Compound & Symmetry & Method & Remark & Formation enthalpy [eV/atom] & expt. \\
\hline
ordered Zr$_{0.5}$Ti$_{0.5}$Si & Pmc2$_1$ & PBEsol & - & -0.91 & - \\
herzenbergite (SnS) & - & LDA & - & -0.56 & formation enthalpy -100 kJ/mol (298 K) \\
HfMo2N3 & P-3m1 & MACE-MPA-0 (machine-learned potential) & - & -0.67 & - \\
ordered Hf$_{0.25}$Zr$_{0.75}$O$_2$ & P-4m2 & r2SCAN+D3(BJ) & - & -3.77 & - \\
ordered Sn$_{0.5}$Si$_{0.5}$O$_2$ & P6$_3$mc & PBEsol & - & -1.98 & - \\
ordered Mg$_{0.6}$Cd$_{0.4}$O & I4/mmm & TPSS & doubtful: it includes the strain energy of another functional's geometry & -1.99 & - \\
BAl3Sb2As2 & Amm2 & MACE-MPA-0 (machine-learned potential) & - & -0.04 & - \\
ordered GaP$_{0.5}$As$_{0.5}$ & R3m & PBEsol & - & -0.35 & - \\
Sc$_3$GaO$_6$ & R3 & LDA & doubtful: it includes the strain energy of another functional's geometry & -3.43 & - \\
ordered Sn$_{0.5}$Ge$_{0.5}$Se & R-3m & PBE & - & -0.31 & - \\
Ag$_2$VOF$_5$ & P3$_1$ & PBE+U & - & -2.12 & - \\
TiTaSiGe & Pmmm & PBEsol & - & -0.39 & - \\
Ba$_2$BiTaO$_6$ & Amm2 & r²SCAN & - & -2.65 & - \\
C$_5$Si$_3$ & P3m1 & RPBE & doubtful: it includes the strain energy of another functional's geometry & 0.47 & - \\
Ge$_2$C & I4/mmm & optB88-vdW & - & 1.38 & - \\
K$_2$TaNbO$_6$ & Fm-3m & LAK & - & -2.96 & - \\